DFT results

Task: estimate the LC-ωPBE-D3(BJ)/SMD//B3LYP-D4 result for the In(OH)2(H2O)-OSn(OH)3 cluster (model of an In-, Ga-, Zn- or Sn-based oxide such as IGZO or ITO) undergoing In-O bond cleavage by HF2⁻ in aqueous solution (alternative path (not the lowest found) with the incoming ligand adding to the metal first, 3 extra explicit waters, 1 M etchant) (remark: this method missed its lab check; the metal has fewer neighbors than in many solids, so may react far more easily than its film; the metal may hold too few waters; ωB97M-V's barriers on metals are below measured ones; forms with a further bridge, which can be much lower, were left out).
Answer: Gibbs energy barrier at 25 °C (largest rise from the reactants or any minimum reached first) 55.5 kJ/mol

Q: What does LC-ωPBE-D3(BJ)/SMD//B3LYP-D4 give for aqueous hydrolysis of the silicon–nitrogen bond by H2O in silicon nitride modeled as the Si(NH2)2(OH)-NHSiH3 cluster (alternative associative route rather than the lowest found, in neat water with 4 additional explicit waters) (remark: this method missed its lab check; ωB97M-V's Si-N barriers are far below those from measured etch rates)?
A: The Gibbs energy barrier at 25 °C (largest rise from the reactants or any minimum reached first) is 50.4 kJ/mol.